Simulation summary

YScAlN3 [No. 47] was studied in AM05 (remark: doubtful: it includes the strain energy of another functional's geometry), where its mixing enthalpy with respect to Pmmm YSc2N3 and Pmmm YAl2N3 equals 17.89 meV/atom.